[rev-vdW-DF2//r²SCAN+rVV10] amorphous Si2N2O with 1.7 NH2, 3.4 OH and 3.4 NH per nm², reaction Ru(tmm)(CO)3 → RuC7H6O3* (in which the surface's Si-N bond parts; Ru(tmm)(CO)3 = tricarbonyl(trimethylenemethane)ruthenium), 1.18 nm² cell (remark: not checked against measurements; its edge-sharing tetrahedra may be unusually reactive; one patch of a glass that a learned potential made; the slab has a lower form): reaction energy with the products still adsorbed, referenced to the separated reactants = -0.50 eV
[r²SCAN+rVV10] amorphous hydrogenated silicon carbonitride (a-SiCN:H) containing 39 at.% hydrogen (Si₃₆N₂₂C₂₈H₅₄ model), reaction Si-CH3 + H2 → Si-H + CH4 of one molecule with one Si-CH3 bond, one representative site: d(Si–C) = 1.88 Å, attacked Si neighbors 4 C, leaving C neighbors 3 H + 1 Si, ∠Si–C–X = 107°, 113°, 115° from this bond (remark: the glass is a bond-switching model; other bonds change too): ZPE correction to the barrier measured from the separated reactants (free gas and empty glass) = 0.12 eV